First-principles data

Crystal, Symmetry, System, measured, Functional, Formation energy [eV per atom]
K4OsO4, C2/m, -, -, r2SCAN, -1.46
Ba2SiSe4, P2_1/m, -, -, r2SCAN+rVV10, -1.72
Ti8PbCa3F40, Cm, -, -, PBE0, -3.61
SnFeNaO4, Pmc2_1, -, -, HSE06, -1.72
ordered LiTa0.25Nb0.75O3, R3, -, -, HSE06, -2.69
Ti5Si3 (pentatitanium trisilicide), P6_3/mcm, -, "formation enthalpy -579.5 kJ/mol, or -0.7508 eV/atom (hexagonal, 298 K)", r2SCAN, -0.80
1T-titanium(IV) telluride, -, -, formation enthalpy -50.9 kcal/mol, r2SCAN, -0.83
In2Ca3As4, Pnnm, -, -, r2SCAN+rVV10, -1.04
AgW7Se16, Cm, -, -, r2SCAN+rVV10, -0.41
CuPt3Sc4, Pm, -, -, r2SCAN, -1.07
CuY2Sb4, P4/nmm, -, -, r2SCAN+rVV10, -0.76
IrScSr2O6, C2/m, -, -, r2SCAN, -2.65
GaNb3, P4_2/n, -, -, r2SCAN, -0.20
Zr3Ge, P4_2/n, -, -, r2SCAN+rVV10, -0.61
NbPd6In, P4/mmm, -, -, r2SCAN, -0.50
ordered Hg0.25Zn0.75S, Pmn2_1, -, -, r2SCAN, -0.78
RuSc2GeSi, C2/m, -, -, r2SCAN+rVV10, -0.95
Cd4CaTe5, P3m1, -, -, r2SCAN+rVV10, -0.71
AgIr3La6, P2_1/m, -, -, r2SCAN, -0.65
BeMg3Tl24Cl32, Pm-3m, -, -, HSEsol, -1.17
CuNa4TeO6, C2/c, -, -, r2SCAN, -1.56
Nb2TiB4, Immm, -, -, r2SCAN, -0.95
TiNb5C4, C2/m, -, -, r2SCAN, -0.66
Hf36O, P3m1, spin-unpolarized, -, r2SCAN, -0.13